DFT results

GGA-PBEsol predicts that ScInO3 (space group P63/mmc, #194) (at 1.5 GPa) has a calculated minimum direct band gap of 2.415 eV.
PET-MAD-S 1.6 (machine-learned potential) predicts that zinc-blende FeN (space group F-43m, #216) (remark: without LO-TO splitting) has a maximum zone-center phonon frequency (no LO-TO splitting) of 665 cm-1.
PET-MAD-S 1.6 (machine-learned potential) predicts that Cd2Sn2SSe3 (space group R3m, #160) (+1% biaxial strain in the (10-10) plane) has a cell volume per atom of 24.6 Å³/atom.
GGA-PBEsol predicts that HgZn5Se3Te3 (space group P3m1, #156) has a formation energy of -0.44 eV atom⁻¹.
GGA-PBE gives In2AlP3 (space group P3m1, #156) (+0.8% uniaxial strain along [0001]) a m_e* of 0.09 m_0.
LDA predicts that double perovskite Ba2CaMoO6 has a VRH Poisson's ratio of 0.262, a polycrystalline P-wave velocity of 6.339 km s⁻¹, a transverse elastic wave velocity in the polycrystal of 3.601 km s⁻¹ and a θ_D from elastic constants of 493.0 K.
LDA gives CdO (space group P4/nmm, #129) a min. optical phonon freq. at Γ (imag. as negative) of -210.4 cm-1.
SevenNet-l3i5 (machine-learned potential) gives NaLiTe2 (space group P63/mmc) a formation energy of -0.68 eV atom⁻¹.